Calculated properties

r2SCAN run on PbZrO4 in P2/c, No. 13 finished: elastic shear modulus = 61 GPa, Young's modulus of elasticity = 161 GPa
r2SCAN run on ZnMnTaVO6 in R3, No. 146 finished: ρ_calc = 6.88 g/cm³, E_coh per atom = 5.88 eV atom⁻¹
r2SCANh run on SrAlPbH in R-3m finished: calculated minimum direct band gap = 1.24 eV, ρ_calc = 5.45 g/cm³, signed distance to the hull of all other phases (positive above) = 52 meV/atom
r2SCAN+U run on LiNi3F12 in P1 finished: average volume per atom = 10.4 Å3/atom
RPBE run on PaB12 in Fm-3m, compare: mixture finished: RPBE equilibrium volume = 8.24 Å3/atom, RPBE formation energy = -0.302 eV atom⁻¹
HSE06 run on LiCuSe in P4/nmm, No. 129 finished: average volume per atom = 16.0 Å3/atom
rev-vdW-DF2 run on YOBr in P4/nmm finished: calculated monolayer Eg,dir − Eg = 0.00 eV, isolated-layer ionization energy IE (work function if metallic) = 7.37 eV, ΔE_vac across an isolated layer = 0.00 eV, calculated band gap shift of the free-standing single layer relative to the bulk = 0.27 eV, net magnetic moment per unit area of a freestanding monolayer = 0 μB per nm²
r2SCAN+U run on BaYFe2O5 in Pmma, No. 51 finished: max. atomic moment = 3.73 Bohr magnetons, magnetization = 0.00 T, energy advantage of parallel spin alignment over the best alternative arrangement = -169 meV per magnetic atom